DFT results

## YAu2Zn3 (C2/m)
DFT-r2SCAN results
imaginary part of the interband dielectric function at 0.5 eV: 82
imaginary part of the interband dielectric function at 0.75 eV: 63
imaginary part of the interband dielectric function at 1 eV: 45
imaginary part of the interband dielectric function at 1.25 eV: 38
imaginary part of the interband dielectric function at 1.5 eV: 31
imaginary part of the interband dielectric function at 2 eV: 15

## BaCo12B6 (R-3m)
DFT-r2SCAN results
average Bader charge of Ba: 1.22 e
average Bader charge of Co: 0.10 e
average Bader charge of B: -0.40 e